First-principles data

- Ba<sub>2</sub>IrAgC (#123): DFT-HSE06 theoretical band gap 0.0 eV